Simulation summary

According to r2SCAN+U+rVV10, iron(III) fluoride (space group C2/m) has a per-atom electron population of the occupied Fe(3d) states of 5.5, a mean energy of the filled iron 3d states measured from the valence band edge of -5.07 eV, a per-atom electron population of the occupied F(2p) states of 5.7 and a mean energy of the filled fluorine 2p states measured from the valence band edge of -2.21 eV.
According to r2SCAN+rVV10, C13H17NO (space group P21) has a first-order pressure coefficient of the electronic gap of -62.5 meV/GPa, a calculated slope of Eg versus the natural logarithm of volume of 0.81 eV, a calculated dE_g^dir/d ln V of 1.57 eV and a B of 13.0 GPa.
According to r²SCAN, LaScSe2 (space group R-3m) has a volume-normalized absorption cross section of a small nanosphere in water (400–700 nm) of 33 μm²/μm³ and a volume-normalized absorption cross section of a small nanosphere in water (700–1350 nm) of 15 μm²/μm³.
At the r²SCAN level, Pr5As2O10Cl (space group C2/m) shows a K/μ of 2.49, a longitudinal speed of sound of 5.02 km/s, a speed of sound (transverse waves) of 2.57 km/s, a vm of 2.88 km/s, a Debye temperature θD of 337 K and a glass limit of κ_lat of 0.87 W m⁻¹ K⁻¹.
At the r2SCAN+rVV10 level, Na2ScInBr6 (space group R3) shows an electric field gradient Vzz at Sc of -0.062 ×10²¹ V/m², a η of the EFG at Sc of 0.00, a Sc quadrupolar coupling magnitude of 0.328 MHz, a highest Sc NQR frequency of 0.070 MHz, an electric field gradient Vzz at In of 1.48 ×10²¹ V/m² and a η of the EFG at In of 0.00.
At the r2SCAN+rVV10 level, WO2F2 (space group Pmc21) shows a cohesive energy with SOC of 5.67 eV/atom.
At the r²SCAN level, the Mössbauer hyperfine parameters of 193Ir in VFeIr6 (space group P4/mmm) shows an average isomer shift relative to Ir metal of 0.56 mm/s.
At the r²SCAN level, the Mössbauer hyperfine parameters of 99Ru in Y5RuPd2 (space group Pbam) shows a Ru IS vs. Ru metal of 0.42 mm/s, a Ru quadrupole interaction eQV_zz of -0.89 mm/s, an electric field gradient Vzz at Ru of -11.5 ×10²¹ V/m² and a η of the EFG at Ru of 0.02.